{"compound": "zincblende CSi", "system": "Cu substituting for Si (Cu_Si), 3C polytype, charge +1, spin 1, about C3v symmetry, nucleus: C with 3 Si at 1.89 Å and 1 Cu at 2.03 Å, 2.03 Å from the atom with the most spin", "method": "DFT-HSE06", "¹³C Fermi contact term a [MHz]": 1.81, "dipolar part of the ¹³C hyperfine interaction, (A∥ − A_iso)/2 [MHz]": -2.61, "N↑ − N↓ in the atom's Voronoi cell [electrons]": -0.011, "PAW-sphere p spin population of the atom [electrons]": -0.005}
{"compound": "C", "space_group": "Fd-3m", "system": "Ge on C's site next to a vacancy of C, charge 0, spin 1, about D3d symmetry, nucleus: C with 4 C at 1.51 to 1.56 Å, 1.51 Å from the atom with the most spin, mean of 12 alike", "method": "PBEsol on HSE06 geometries", "¹³C Fermi contact term a [MHz]": -2.15, "dipolar part of the ¹³C hyperfine interaction, (A∥ − A_iso)/2 [MHz]": 0.83, "N↑ − N↓ in the atom's Voronoi cell [electrons]": 0.010}